Computed values

crystal & symmetry & method & formation energy [eV per atom] \\
\hline
K6BiSbS8 & Cm & PET-OMat-S+D3(BJ) (machine-learned potential) & -0.95 \\